First-principles data

Formula  Space group  Method  Calculated band gap [eV]
HfSi2As2S2  P-3m1  HSE06  0.65
Sc3C4  Immm  r2SCAN  0.00